Hg3Zn5S8 (Pm), neutral S vacancy (site 2 of 8), 32-atom cell, from the pure elements by MACE-MPA-0+D3(BJ) (machine-learned potential) → defect formation energy 1.3 eV
huanzalaite (magnesium tungstate), Mg-site Ag, 1 out of 4 by r2SCAN+D3(BJ)-ATM → ΔE_sub 7.0 eV
SrLaAuSTe2(010) (Cmcm, #63), 14.4 Å thick film by HISS+SOC (remark: doubtful: it includes the strain energy of another functional's geometry) → surface energy per unit area 0.6 J m⁻²
Hf2PtSe3Te3 (Cm, #8), isolated sheet, 1L by vdW-DF2 (remark: doubtful: it includes the strain energy of another functional's geometry) → formation enthalpy -0.7 eV/atom
Nb2PtPd9 (P4/mmm, #123), neutral Pd vacancy (site 3 of 4), 24-atom simulation cell by rev-vdW-DF2 → N(E) within ~0.4 eV of EF 0.557 states/eV per atom
InGa6Sb7 (P1), neutral Sb vacancy (site 2 of 4), 28-atom cell by r²SCAN → calculated E_gap (HOMO-LUMO) 0.000 eV
paramelaconite (Cu4O3), O-site Br (site 1 of 2), 1 out of 12 by r²SCAN → N(E) within ~0.4 eV of EF 0.407 states/eV per atom, spin polarisation near the Fermi level 2.74 %, total spin magnetic moment of the cell 5.46 Bohr magnetons, max. atomic spin moment ms 0.586 Bohr magnetons
HfTiTe6 (P1) by SG4 (remark: doubtful: it includes the strain energy of another functional's geometry) → enthalpy of mixing ΔH_mix from the P21/m end members HfTe3 and TiTe3 4.954 meV per atom
Au4Zn (R-3m, #166) by HSE12s → N(E) within ~0.2 eV of EF 0.207 states/eV per atom
Ti5Mo3C2N2 (C2, #5), neutral N vacancy, 36-atom cell, chemical potentials of the pure elements by r²SCAN → defect formation energy 3.8 eV
gallium niobate (GaNbO4) (P2/c, #13), (001) slab, 9.9 Å thick film by HISS+SOC → CBM depth below vacuum 3.6 eV
SrPdF6(11-20) (R-3m, #166), 7.3 Å thick film by optB88-vdW → calculated direct gap Eg,dir 2.383 eV